{"compound": "Ga(acac)3(s)", "system": "molecular solid, P21/c, 4 f.u. per primitive cell, assumed isostructural with the aluminum analogue", "method": "r2SCAN+rVV10//rev-vdW-DF2", "remark": "the same calculation in rev-vdW-DF2 missed its lab check on differences between like compounds; melting and decomposition are ignored; a very soft mode may overstate the entropy and pressure", "log10 of the 75 °C saturation vapor pressure in Pa": -1.3, "log10 of the 125 °C saturation vapor pressure in Pa": 1.4}
{"compound": "solid Al2(NiPr2)2H4", "system": "molecular crystal, space group C2/c, 2 formula units per primitive cell", "method": "rev-vdW-DF2", "remark": "this method missed its lab check on differences between like compounds; melting and decomposition are ignored; this method overstates metal-organics' vapor pressures, on average over tenfold; this functional's sublimation energies depend on the pseudopotentials", "log10 of the 125 °C saturation vapor pressure in Pa": 0.5}
{"compound": "solid Ho(O2CtBu)3", "system": "chain structure, space group P63/m, an ordered model of a disordered crystal", "method": "r2SCAN+rVV10//rev-vdW-DF2", "remark": "the same calculation in rev-vdW-DF2 missed its lab check on differences between like compounds; melting and decomposition are ignored; the volume may be wrong, to judge by measurements; a very soft mode may overstate the entropy and pressure", "log10 of the 25 °C saturation vapor pressure in Pa": -26.1, "log10 of the 375 °C saturation vapor pressure in Pa": -0.9, "log10 of the 425 °C saturation vapor pressure in Pa": 0.6, "log10 of the 475 °C saturation vapor pressure in Pa": 1.9, "temperature giving 1 Torr saturation vapor pressure over the solid [K]": 756}
{"compound": "solid Cr(C16H22Si2) (C16H22Si2 has SMILES C[Si](C)(c1ccccc1)[Si](C)(C)c1ccccc1)", "system": "molecular crystal, SG Pnma, 4 f.u./primitive cell", "method": "PBE0-D4//rev-vdW-DF2", "remark": "the same calculation in rev-vdW-DF2 missed its lab check on differences between like compounds; melting and decomposition are ignored; this method overstates metal-organics' vapor pressures, on average over tenfold; a very soft mode may overstate the entropy and pressure", "log10 of the 25 °C saturation vapor pressure in Pa": -1.6, "log10 of the 100 °C saturation vapor pressure in Pa": 2.1, "log10 of the 150 °C saturation vapor pressure in Pa": 3.8, "log10 of the 200 °C saturation vapor pressure in Pa": 5.2, "temperature giving 1 Torr saturation vapor pressure over the solid [K]": 374}
{"compound": "solid Bi2(Et)4Te", "system": "molecules packed in space group P43212, Z(primitive) = 4", "method": "PBE0-D4//rev-vdW-DF2", "remark": "the same calculation in rev-vdW-DF2 missed its lab check on differences between like compounds; melting and decomposition are ignored; this method overstates metal-organics' vapor pressures, on average over tenfold; a very soft mode may overstate the entropy and pressure", "log10 of the 25 °C saturation vapor pressure in Pa": -4.9, "log10 of the 100 °C saturation vapor pressure in Pa": -0.2, "log10 of the 150 °C saturation vapor pressure in Pa": 1.9, "log10 of the 200 °C saturation vapor pressure in Pa": 3.6, "temperature giving 1 Torr saturation vapor pressure over the solid [K]": 428}
{"compound": "solid Co(tBu-amd)2", "system": "molecular crystal, space group Aea2, 2 formula units per primitive cell", "method": "r2SCAN+rVV10//rev-vdW-DF2", "remark": "the same calculation in rev-vdW-DF2 missed its lab check on differences between like compounds; melting and decomposition are ignored; a very soft mode may overstate the entropy and pressure", "log10 of the 50 °C saturation vapor pressure in Pa": -1.2, "log10 of the 100 °C saturation vapor pressure in Pa": 1.6, "log10 of the 150 °C saturation vapor pressure in Pa": 3.7}
{"compound": "solid Cu4(C3F5O2)4 (C3F5O2 has SMILES O=C([O-])C(F)(F)C(F)(F)F)", "system": "molecular crystal, space group P-1, 2 formula units per primitive cell, an ordered model of a disordered crystal", "method": "r2SCAN-D4//rev-vdW-DF2", "remark": "the same calculation in rev-vdW-DF2 missed its lab check on differences between like compounds; melting and decomposition are ignored; this method overstates metal-organics' vapor pressures, on average over tenfold; the crystal's bond lengths may be wrong, to judge by measurements; a very soft mode may overstate the entropy and pressure", "log10 of the 200 °C saturation vapor pressure in Pa": 1.0}
{"compound": "solid Au2(C10H17N2)2 (C10H17N2 has SMILES CC1(C)CC2CC(C)(C)[N-]C2=N1)", "system": "molecular crystal, space group Pbca, 4 formula units per primitive cell", "method": "r2SCAN+rVV10//rev-vdW-DF2", "remark": "the same calculation in rev-vdW-DF2 missed its lab check on differences between like compounds; melting and decomposition are ignored", "log10 of the 25 °C saturation vapor pressure in Pa": -12.4, "log10 of the 250 °C saturation vapor pressure in Pa": 0.1, "log10 of the 300 °C saturation vapor pressure in Pa": 1.5, "log10 of the 350 °C saturation vapor pressure in Pa": 2.7, "temperature giving 1 Torr saturation vapor pressure over the solid [K]": 597}
{"compound": "solid Ti(C4H10Se)2Cl4 (C4H10Se has SMILES CC[Se]CC)", "system": "molecular crystal, space group P21/c, 4 formula units per primitive cell", "method": "r2SCAN-D4//rev-vdW-DF2", "remark": "the same calculation in rev-vdW-DF2 missed its lab check on differences between like compounds; melting and decomposition are ignored; this method overstates metal-organics' vapor pressures, on average over tenfold", "log10 of the 25 °C saturation vapor pressure in Pa": -2.7, "log10 of the 125 °C saturation vapor pressure in Pa": 2.3, "log10 of the 175 °C saturation vapor pressure in Pa": 3.9, "log10 of the 225 °C saturation vapor pressure in Pa": 5.3, "temperature giving 1 Torr saturation vapor pressure over the solid [K]": 394}
{"compound": "solid Re(C6H5O)(CO)3 (C6H5O has SMILES [O-]C=C1C=CC=C1)", "system": "molecular crystal, SG P21/c, 4 f.u./primitive cell", "method": "PBE0-D4//rev-vdW-DF2", "remark": "the same calculation in rev-vdW-DF2 missed its lab check on differences between like compounds; melting and decomposition are ignored; this method overstates metal-organics' vapor pressures, on average over tenfold", "log10 of the 25 °C saturation vapor pressure in Pa": -0.6, "log10 of the 50 °C saturation vapor pressure in Pa": 0.7, "log10 of the 100 °C saturation vapor pressure in Pa": 2.8, "log10 of the 150 °C saturation vapor pressure in Pa": 4.4, "temperature giving 1 Torr saturation vapor pressure over the solid [K]": 355}
{"compound": "solid In(C5H10NOS)3 (C5H10NOS has SMILES CCN(CC)C(=O)[S-])", "system": "molecular crystal, SG P-1, 2 f.u./primitive cell", "method": "r2SCAN+rVV10//rev-vdW-DF2", "remark": "the same calculation in rev-vdW-DF2 missed its lab check on differences between like compounds; melting and decomposition are ignored; a very soft mode may overstate the entropy and pressure", "log10 of the 175 °C saturation vapor pressure in Pa": -0.4}
{"compound": "solid Cr(C7H8)(C7H5N) (C7H8 has SMILES Cc1ccccc1, C7H5N has SMILES N#Cc1ccccc1)", "system": "molecular crystal, space group 61 (Pbca), unit cell of 8 formula units", "method": "PBE0-D4//rev-vdW-DF2", "remark": "the same calculation in rev-vdW-DF2 missed its lab check on differences between like compounds; melting and decomposition are ignored; this method overstates metal-organics' vapor pressures, on average over tenfold", "log10 of the 25 °C saturation vapor pressure in Pa": -1.0, "log10 of the 75 °C saturation vapor pressure in Pa": 1.4, "log10 of the 125 °C saturation vapor pressure in Pa": 3.2, "log10 of the 175 °C saturation vapor pressure in Pa": 4.6, "temperature giving 1 Torr saturation vapor pressure over the solid [K]": 367}
{"compound": "solid Ga2(C6H12NO)2(Me)4 (C6H12NO has SMILES CC([O-])=NC(C)(C)C)", "system": "molecular crystal, space group P-1, hypothetical packing copied from the Al analogue", "method": "PBE0-D4//rev-vdW-DF2", "remark": "the same calculation in rev-vdW-DF2 missed its lab check on differences between like compounds; melting and decomposition are ignored; this method overstates metal-organics' vapor pressures, on average over tenfold; a free molecule has an imaginary mode", "log10 of the -25 °C saturation vapor pressure in Pa": 0.2}
{"compound": "solid V(C11H21Si2)2 (C11H21Si2 has SMILES C[Si](C)(C)c1cc[c-]([Si](C)(C)C)c1)", "system": "molecular crystal, SG C2/c, 2 f.u./primitive cell", "method": "PBE0-D4//rev-vdW-DF2", "remark": "the same calculation in rev-vdW-DF2 missed its lab check on differences between like compounds; melting and decomposition are ignored; this method overstates metal-organics' vapor pressures, on average over tenfold", "log10 of the 25 °C saturation vapor pressure in Pa": -1.7, "log10 of the 100 °C saturation vapor pressure in Pa": 2.4, "log10 of the 150 °C saturation vapor pressure in Pa": 4.2, "log10 of the 200 °C saturation vapor pressure in Pa": 5.7, "temperature giving 1 Torr saturation vapor pressure over the solid [K]": 368}
{"compound": "solid Fe(C5H7O3)3 (C5H7O3 has SMILES COC(=O)C=C(C)[O-])", "system": "molecular crystal, space group P-1, 2 formula units per primitive cell, hypothetical packing copied from the Al analogue", "method": "rev-vdW-DF2", "remark": "this method missed its lab check on differences between like compounds; melting and decomposition are ignored; this method overstates metal-organics' vapor pressures, on average over tenfold; this functional's sublimation energies depend on the pseudopotentials", "log10 of the 25 °C saturation vapor pressure in Pa": -4.5, "log10 of the 100 °C saturation vapor pressure in Pa": 0.3, "log10 of the 150 °C saturation vapor pressure in Pa": 2.5, "log10 of the 200 °C saturation vapor pressure in Pa": 4.3, "temperature giving 1 Torr saturation vapor pressure over the solid [K]": 414}
{"compound": "solid Fe(C8H14NO)2 (C8H14NO has SMILES CC([O-])=CC(C)=NC(C)C)", "system": "molecular crystal, space group Iba2, 4 formula units per primitive cell", "method": "r2SCAN+rVV10//rev-vdW-DF2", "remark": "the same calculation in rev-vdW-DF2 missed its lab check on differences between like compounds; melting and decomposition are ignored", "log10 of the 25 °C saturation vapor pressure in Pa": -6.6, "log10 of the 125 °C saturation vapor pressure in Pa": -0.5, "log10 of the 175 °C saturation vapor pressure in Pa": 1.6, "log10 of the 225 °C saturation vapor pressure in Pa": 3.2, "temperature giving 1 Torr saturation vapor pressure over the solid [K]": 464}